Calculated properties

LiTiRuSb [F$\bar{4}$3m, cubic] by DFT (PBEsol) => elastic constant C44 90.64 GPa, Poisson's ratio (Hill average) 0.301, longitudinal speed of sound in a polycrystal 5.633 km/s, transverse speed of sound in a polycrystal 3.004 km/s, elastic Debye temperature 405.7 K
La$_{2}$YRh$_{3}$C$_{6}$ [C2, monoclinic] by rev-vdW-DF2 (remark: doubtful: it includes the strain energy of another functional's geometry) => energy of mixing from YRhC2 and LaRhC2 in the Amm2 structure 17.26 meV/atom